Simulation summary

rhombohedral ordered SnS₀.₂Te₀.₈ [R3̄m, #166], under an applied pressure of 4 GPa by HSE06 -> calculated band gap 0.00 eV
tetragonal EuCo₄P₃ [P4/mmm, #123], (001)-plane biaxial strain: +1% by HSE06 -> calculated band gap 0.00 eV
tetragonal LaScOS₂ [P4/nmm, #129], lattice fixed to that of LaScOSe₂ by HSE06 -> calculated band gap 1.52 eV
tetragonal MnFe₄Al₃ [P4/mmm, #123], uniaxially strained by -1% along [001] by HISS (remark: doubtful: it relaxed to a cell whose proportions differ from the given one's by over 8%) -> calculated band gap 0.00 eV
tetragonal VCu [P4/mmm, #123] by PBEsol -> calculated band gap 0.00 eV
monoclinic CrRu₂Ir₆ [C2/m, #12], +1.6% (001) biaxial strain, out-of-plane dimension fixed by HSE06 -> calculated band gap 0.00 eV
tetragonal Li₂MgSnS₄ [I4̄, #82] by HSE06 -> calculated band gap 3.71 eV
InB7P6As2 [P3m1], +1.6% biaxial strain in the (0001) plane by HSE06+D3(BJ) -> calculated band gap 0.00 eV
orthorhombic HgGeSe [Pmn2₁, #31], +3.6% (001) biaxial strain, out-of-plane dimension fixed by LDA -> calculated band gap 0.00 eV
monoclinic Au₂Co₂TeO₆ [C2/m, #12], (010)-plane biaxial strain: +4.5% by PBEsol -> calculated band gap 0.00 eV
tetragonal ZrSi₅C₆ [P4̄m2, #115] by SCAN -> calculated band gap 0.79 eV
triclinic MgIn₇La₄Pt₂Li₂ [P1, #1], -1.5% (001) biaxial strain, out-of-plane dimension fixed by PBEsol -> calculated band gap 0.00 eV